Computed values

With r2SCAN+rVV10, we obtain for a surface Ru atom (bonded to H and 9 Ru; level with the adsorbate-free surface's top heavy atom; one of 2 alike) beside the adsorbed product of the step NH2* → NH* + H* (earlier: NH2 is adsorbed alone) on Ru(0001) (clean surface) (coverage 0.99 per nm²) (remark: the product may have lower forms) an internuclear distance of the ruthenium-hydrogen bond of 1.93 Å, a d$_{min}$(Ru–Ru) of 2.58 Å and a maximum Ru–Ru bond length of 2.72 Å.